Calculated properties

Compound	Space group	Case	Method	Remark	Result
Mo$_{3}$As$_{2}$Te$_{2}$	R3m	-	r²SCAN+rVV10	-	formation energy -0.3 eV/atom
BaCu$_{2}$Zn$_{9}$ intermetallic	I4$_{1}$/amd	-	r²SCAN with the coupling to phonons	-	γ (r2SCAN) 10.96 mJ/(mol K²)
Yb2GaSi	Amm2	-	PBEsol	-	bulk modulus K 59 GPa
CdZnAs$_{4}$ (cadmium zinc arsenide)	P2$_{1}$/c	-	r²SCAN+rVV10	-	calculated bandgap 0.1 eV
Pt2Ga2Al	P-3m1	-	r²SCAN, from the Fermi surface	-	average Drude plasma frequency 5.59 eV
InGeF$_{6}$	R-3	(01-15) slab	r²SCAN+rVV10	perhaps lowered by a distortion	specific surface energy 0.1 J/m2
Zr8Ta3SbO26	Pnc2	temperature: 300	Boltzmann equation in r²SCAN	-	mean phonon Γ/ω (r2SCAN, 300 K) 1.6 %; ratio of coherence conductivity κ$_{c}$ to total lattice thermal conductivity κ$_{L}$ at 300 K (BTE with the r2SCAN functional) 22.43 %
Zn2Si15P2S	P-4m2	-	HSE06	-	calculated direct band gap 0.81 eV; theoretical density 2.69 g/cm³; E$_{compound}$ − E$_{competing}$ phases 21 meV atom⁻¹
K$_{6}$Mg$_{3}$As$_{4}$S$_{16}$	I-43d	-	HSE06	-	calculated bandgap 3.1 eV
RbBiO$_{3}$ (rubidium bismuth oxide)	Cmcm	-	HSE06	-	magnetization M 0.0 Bohr magnetons per atom
Ba$_{8}$Hf$_{3}$Zr$_{5}$O$_{24}$ (barium hafnium zirconium oxide)	R-3m	-	r2SCAN	-	lowest Γ-point optical vibrational wavenumber 32 cm^-1; highest optical phonon frequency for q → 0 including the nonanalytic term 807 cm^-1; average frequency ω$_{avg}$ of the polar lattice vibrations 135 cm^-1
Cu$_{4}$BeP$_{2}$ (copper beryllium phosphide)	Ibam	-	r2SCAN	-	majority-minus-minority spin polarisation of the current 0.00 %; minimum plasma frequency over all directions 1.59 eV; maximum directional plasma frequency ω$_{p}$,max 2.31 eV; ρλ 49.2 10⁻¹⁶ Ω m²; ρλ figure of merit along the optimum axis 38.0 10⁻¹⁶ Ω m²; resistivity–mean free path product along the least favorable axis 77.3 10⁻¹⁶ Ω m²
Sc$_{5}$N$_{4}$H	I4/m	-	r²SCAN, from the optical spectrum	-	plasma frequency ω$_{p}$ of the free electrons 3.24 eV
ZnAl$_{2}$GeN$_{4}$	I-42m	-	HISS	-	band gap calculated with HISS 5.15 eV; calculated difference between the lowest direct and fundamental band gaps (E$_{dir}$ − E$_{g}$) in HISS 0.00 eV
trirutile Cr$_{2}$MoO$_{6}$	-	-	r²SCAN+U	-	volume per atom 10 Å^3/atom
SiAsTe3	R-3	-	HSE06	-	calculated direct band gap 1.98 eV; theoretical density 4.59 g/cm³; E$_{compound}$ − E$_{competing}$ phases 19 meV atom⁻¹
Tl$_{4}$BaSe$_{7}$ (thallium barium selenide)	Pmn2$_{1}$	-	r²SCAN+rVV10	-	calculated Kane energy at the minimum direct band gap 1.61 eV
La$_{4}$NiTe$_{4}$ (lanthanum nickel telluride)	P-43m	-	r²SCAN, for the best-conducting or the mean polarisation	above a zero of ε1 at 1.67 eV that is too damped to count	first plasmon energy E$_{p}$ (best-conducting or mean polarisation) 10.59 eV
YCoC (yttrium cobalt carbide)	P4/mmm	-	r²SCAN, quasi-harmonic to first order	-	average Grüneisen parameter at 300 K (r2SCAN) 1.00; α$_{V}$ B$_{T}$ (300 K, r²SCAN) 2.19 MPa/K
LuBi3O6	R-3	wavelength: 193	HSE06 with independent particles	-	linear absorption coefficient at a wavelength of 193 nm from HSE06 hybrid-functional bands 81.56 per μm; electronic dielectric constant ε$_{∞}$ (HSE06, IPA) 4.84; Abbe value based on the HSE06 electronic structure 17.9
GdAgTi2O6	Pmc21	(210) surface	r2SCAN	-	specific surface energy 1.2 J/m2
Ti$_{8}$N$_{7}$ (titanium nitride)	Fm-3m	spin-orbit: if heavy	linear response in r²SCAN	-	electron-phonon coupling constant λ 0.95
BeB$_{2}$CN$_{4}$	Pmn2$_{1}$	-	r2SCAN	-	calculated bandgap 6.0 eV
CdMn$_{4}$S$_{5}$ (cadmium manganese sulfide)	I4/m	-	r2SCAN	-	shear modulus μ 44 GPa; E 113 GPa